Q: What does r2SCAN give for a (130) slab of orthorhombic FeSiB (Cmcm)?
A: The E_surf is 0.78 J/m^2.

Task: estimate the r2SCAN result for the (100) surface of HoZrAl4 (F-43m).
Answer: E_surf 1.70 J/m^2

Task: estimate the r2SCAN result for the (001) surface of Sc2MgGa2 (P4/mbm).
Answer: E_surf 1.51 J/m^2

Q: What does r2SCAN+rVV10 give for a (001) slab of neighborite (sodium magnesium fluoride)?
A: The E_surf is 0.90 J/m^2.